First-principles data

When an O vacancy near the interface of amorphous HfO2 on amorphous In2O3 (0.5 Å into the amorphous In2O3 from interface 2, at a site bonded to 1 Hf + 2 In, Fermi level at the VBM of amorphous In2O3, against O2 molecules) is calculated with HISS (remark: one site in one model; not checked against measurements), the formation energy of the defect with charge q = +1 is 0.99 eV and the formation energy of the defect with charge q = 0 is 4.00 eV. We ran HISS on molecular O2 at an interstitial site in a-In-Ga-O (In:Ga atomic ratio 1:2) (site: beside a void, species at charge 0: triplet O2, metal bonds: In at 2.48 Å for one O and none for the other, Fermi level: CBM, reference: O2 gas) (remark: a learned potential made the glass; not checked against measurements, and a related check on crystals missed; without dispersion; one site in one model) and found that its formation energy at charge 0 is 1.71 eV, its formation energy at charge -1 is 0.50 eV and its formation energy at charge -2 is -0.63 eV. We ran r2SCAN on interstitial O2 in a-InGaZnO with In:Ga:Zn = 1:3:6 (site: beside a void, species at charge 0: triplet O2, metal bonds: Zn at 2.32 Å for one O and none for the other, Fermi level: CBM, reference: O2 gas) (remark: a learned potential made the glass; not checked against measurements, and a related check on crystals missed; without dispersion; one site in one model; includes a lasting rearrangement of the glass) and found that its formation energy at charge -2 is -0.77 eV. We ran r2SCAN on interstitial H near the interface of amorphous Al2O3 on amorphous InGa3Zn2O8 (0.6 Å into the amorphous InGa3Zn2O8 from interface 1, bonded to 1 O at charge +1, bonded to 1 Zn at charge -1, Fermi level at the VBM of amorphous InGa3Zn2O8, against H2 molecules) (remark: one site in one model; not checked against measurements) and found that its formation energy of the defect with charge q = 0 is 2.06 eV and its formation energy of the defect with charge q = -1 is 2.92 eV.